DFT results

Compound & System & Method & Remark & Breaking C-Si bond distance at the TS [Å] & Magnitude of the imaginary vibrational wavenumber at the saddle point, slab kept rigid [1/cm] & net Bader charge of the adsorbate at the transition state [e] & ΔE$_{ZPE}$‡ for the forward reaction [eV] \\
\hline
SiCl$_2$CH$_3$(a) → CH$_3$(a) + SiCl$_2$(a), Ti$_5$Si$_3$(0001), Si/Ti termination & - & rev-vdW-DF2 & the program warned about an electronic state & 2.86 & 185 & -1.27 & -0.07 \\
reaction SiH$_3$CH$_3$* → CH$_3$* + SiH$_3$* on Si-terminated tetragonal MoSi$_2$(112) precovered with 2.4 (CH$_3$)$_3$CN per nm² & 1.65 nm² cell & rev-vdW-DF2 & a structure isn't fully relaxed; the barrier may be too low, as DFT didn't follow the whole path & 2.59 & 379 & -0.35 & -0.09 \\